Calculated properties

reaction Ru(EtCp)(dmpd)* → Ru(cyclo[C(CHCH3)CHCHCHCH])(dmpd)* + H* on Ru(0001) precovered with 1.3 (EtCp) per nm², 1.59 nm² cell, dmpd: 2,4-dimethylpentadienyl | harmonic transition-state theory on RPBE//rev-vdW-DF2 (remark: any barrier to entering the layer is left out; may be too fast, as any rise to the separated fragments isn't counted) | log10(s_r) at 300 °C, with s_r the reactive sticking coefficient without blocking by the layer: -19.3
elementary step SiH4* → SiH3* + H* on Br-covered Mo(110) with 6.2 preadsorbed Br atoms per nm², 1.12 nm² of surface per periodic cell | harmonic transition-state theory on r2SCAN+rVV10//rev-vdW-DF2 (remark: the same calculation in rev-vdW-DF2 missed its lab check on clean surfaces' barriers) | log10(s_r) at 300 °C, with s_r the reactive sticking coefficient without blocking by the layer: 0.0